DFT results

- glassy GeSe, reaction Ge-Se + CH3OH → Ge-OCH3 + H-Se of one molecule with one Ge-Se bond, at one 2.41 Å bond picked for a low transition state and for a low product, with the attacked Ge bonded to 1 Se and 3 Ge, and the leaving Se to 2 Ge at an angle of 113° to the bond: transition-state theory on r2SCAN+rVV10 (remark: not checked against measurements; a learned potential made the glass; the attacked bond doesn't fully break; no tunnelling or back reaction) log10 of the prefactor in s⁻¹ (including the zero-point term, 900 °C) 13.2